Q: What does TASK on r2SCAN+rVV10 geometries give for 2H-WSe2 (P63/mmc) with Sb on 2.08% of the Se sites (6.7×10²⁰ cm⁻³) (bulk layered crystal, periodic array of neutral dopants, at the undoped r2SCAN+rVV10 lattice, no spin-orbit coupling) (remark: not checked against measurements)?
A: The number of free holes contributed by each dopant atom is 1.

Task: estimate the TASK on r2SCAN geometries result for F-43m CdTe containing 4.5×10²⁰ cm⁻³ of Cu_Cd defects (3.12% of Cd sites) (ordered neutral dopants, r2SCAN+rVV10 lattice parameters of the pristine host, spin-orbit coupling neglected) (remark: not checked against measurements).
Answer: number of free holes contributed by each dopant atom 1

Task: estimate the r²SCAN result for heavily doped SiGe (F-43m) with 1.56% substitution of Si by V ([V] = 3.7×10²⁰ cm⁻³) (periodically doped ordered alloy, neutral impurities, r2SCAN cell parameters from before doping, excluding SOC) (remark: not checked against measurements).
Answer: number of free holes contributed by each dopant atom 1